DFT results

crystal; symmetry; system; functional; remark; lowest zone-center optical phonon frequency (negative if imaginary) [cm⁻¹]
C18H4Cl4As4S4; P-1, triclinic; under an applied pressure of 1 GPa; rVV10; -; 38.84
MnCd2; P4/mmm; -; r2SCAN meta-GGA; not the ground state; 43.57